First-principles data

| Crystal | Symmetry | System | Theory | Remark | E_ads per H atom (vs. ½ H2, negative = exothermic, ZPE excluded) [eV] |
|---|---|---|---|---|---|
| Al3Sc | Pm-3m | free-standing 1.3 nm thick (110) film, 9 atomic layers, both faces Al-terminated, with 4.2 H atoms/nm² adsorbed in an ordered layer on the top face | RPBE on rescaled r2SCAN geometries | not checked against measurements | -0.09 |
| PtAl | P213 | free-standing 1.22 nm thick (100) film, 10 atomic layers, both faces Al/Pt-terminated and cut 0.92 Å above the next Al/Pt layer, with 4.2 H atoms/nm² adsorbed in an ordered layer on the top face | DFT (r2SCAN) | not checked against measurements | -0.25 |
| Ag | Fm-3m | free-standing 1.19 nm thick (111) film, 5 atomic layers, with 6.9 H atoms/nm² adsorbed in an ordered layer on the top face | RPBE on rescaled r2SCAN geometries | not checked against measurements | 0.33 |